formula	symmetry	case	method	remark	result
triclinic InCdLiTe3	P1	-	r²SCAN+D4	-	theoretical band gap E_g 1.42 eV
Y2Ir3NiAl4	P-4m2	neutral Ni-on-Y antisite, 30-atom cell, from the pure elements	LDA	doubtful: it includes the strain energy of another functional's geometry	E_f 4.16 eV
hexagonal Ta2CN	P-6m2	neutral Ta-site vacancy (V_{Ta}), 36-atom cell, from the pure elements	PBEsol	-	E_f 4.54 eV
trigonal MnZr3Sc3As2	P31m	neutral antisite Mn on the As sublattice (Mn_{As}), 27-atom cell	HSE12s	-	electronic DOS in a window of about ±0.4 eV centered on the Fermi energy 0.702 states/eV per atom; near-E_F spin polarization 26.10 %; net μ_spin per cell 7.39 μ_B; largest atomic spin magnetic moment 4.363 μ_B
tetragonal PdSr2	I4/mmm	Au-on-Pd substitution (Au_{Pd}), 1 in 9	SOGGA	-	electronic DOS in a window of about ±0.4 eV centered on the Fermi energy 0.673 states/eV per atom
Mg2Ta2Ir3	R-3m	-	r²SCAN	-	unit cell dimension a 4.434 angstrom; unit-cell edge length c 21.71 angstrom
gamma-iron	-	substitutional Zn (Zn_{Fe}), 1 in 27	PBEsol	doubtful	substitution energy E_sub 0.14 eV
Sb4Se3Te3	-	2D form	TPSS	doubtful	electron affinity 4.61 eV
(100) D022 Ni3Ta surface	-	5.4 Å film	r²SCAN+rVV10	-	electronic DOS in a window of about ±0.2 eV centered on the Fermi energy 1.074 states/eV per atom
Au2Zn2Al	Cmc21	-	PBEsol	-	formation energy per atom -0.27 eV per atom
Nb4Pd5	I4/mmm	neutral Pd vacancy (next to 4 Nb and 8 Pd), 27-atom cell	r²SCAN+SOC	-	electronic DOS in a window of about ±0.4 eV centered on the Fermi energy 0.800 states/eV per atom
trigonal Fe5Ge	P-3m1	-	r²SCAN	doubtful	second-order elastic constant C44 46.10 GPa; ν_VRH 0.362; v_L (polycrystal) 5.354 km s⁻¹; polycrystalline shear wave velocity 2.490 km s⁻¹; Debye temperature from elastic constants 365.2 K